DFT results

K3BF6 [Fm-3m, No. 225] by r2SCAN0 -> formation energy -2.9 eV/atom